3C-CSi, C_Si–B_Si, 3C polytype, charge 0, spin 1/2, about Cs symmetry, nucleus: C with 1 B at 1.64 Å and 3 Si at 1.90 to 1.91 Å, 3.18 Å from the atom with the most spin, mean of 2 alike by HSE06 → ¹³C isotropic hyperfine parameter a_iso 8.83 MHz, anisotropic ¹³C HFC A_aniso (A∥ = A_iso + 2A_aniso) 2.92 MHz, net unpaired spin inside the atomic Voronoi polyhedron 0.025 electrons, site-projected net spin of s character (PAW sphere) 0.002 electrons, p-projected spin magnetization within the atom's PAW sphere 0.014 electrons
C (#227), Si_C–S_C, charge -1, spin 1/2, about Cs symmetry, nucleus: C with 4 C at 1.50 to 1.57 Å, 1.5 Å from the atom with the most spin by r2SCAN on HSE06 geometries (remark: in a test radical the isotropic part was over 25% off the all-electron value) → ¹³C isotropic hyperfine parameter a_iso 36.8 MHz, anisotropic ¹³C HFC A_aniso (A∥ = A_iso + 2A_aniso) 1.09 MHz